Q: What does DFT-r2SCAN give for the 119Sn Mössbauer effect in calcium lutetium tin oxide Ca2Lu2Sn2O in I4/mmm?
A: The isomer shift at Sn nuclei (CaSnO3 or SnO2 standard) is 1.74 mm/s, the Sn quadrupole splitting is 0.23 mm/s, the electric field gradient Vzz at Sn is -2.79 ×10²¹ V/m² and the Sn quadrupolar asymmetry parameter ηQ is 0.00.

Task: estimate the DFT-HSE06 result for rhodium vanadate (RhVO4) in Cmmm.
Answer: calculated VBM–CBM gap 0.00 eV

Task: estimate the r²SCAN+rVV10 result for Ge3Cl5F in Cm.
Answer: NN Ge–F separation 1.79 Å and NN Ge–Cl separation 2.26 Å

Q: What does DFT-r2SCAN give for the lithium lead cerium chloride Li2PbCeCl8 in P-1?
A: The electronic band gap at the r2SCAN level without SOC is 1.03 eV.